{"compound": "Pd3Co3FeMn", "space_group": "Pmmm, orthorhombic", "system": "under +3% shear between [100] and [001]", "method": "PW91", "density of states within about 0.2 eV of the Fermi energy [states/eV per atom]": 1.131, "spin polarisation of the electronic states near the Fermi level [%]": -16.87, "maximum local spin moment [μ_B]": 2.997}
{"compound": "ordered Sn0.5Ge0.5", "space_group": "Fmmm, orthorhombic", "method": "SCAN", "density of states within about 0.2 eV of the Fermi energy [states/eV per atom]": 0.370, "mean carrier speed at the Fermi energy [10⁵ m/s]": 9.277}